When rhombohedral ordered LiTa0.5Nb0.5O3 (#148) (-3.6% uniaxial strain along [0001]) is calculated with HSE06@PBE, the computed bandgap energy is 4.8 eV.
Experiment gives SiO2 (hexagonal, P3121) a band gap of 8.9 eV (direct). When SiO2 (R32) is calculated with GGA-PBEsol, the computed bandgap energy is 5.6 eV.
We ran GGA-PBE on tetragonal Ge1 Sc2 Se2 Te2 (#119) (remark: doubtful: so small a gap may close between the k-points) and found that its computed bandgap energy is 0.1 eV.
We ran r2SCAN meta-GGA on monoclinic Hg2 Pb3 Te5 (#12) (+2.4% biaxial strain in the (100) plane, other dimensions held) and found that its computed bandgap energy is 0.0 eV.
We ran GGA-PBEsol on hexagonal Ag1 Al2 Ni1 Sn2 (#187) (on the lattice of SbAgSn2Al2) and found that its computed bandgap energy is 0.0 eV.
When zinc-blende GaBi (F-43m) (+1% uniaxial strain along [110]) is calculated with PW91, the computed bandgap energy is 0.0 eV.
We ran GGA-PBE on orthorhombic Se5 V2 (#59) and found that its computed bandgap energy is 0.0 eV.
When VRe3P4 (Pmm2) is calculated with GGA-PBEsol, the computed bandgap energy is 0.0 eV.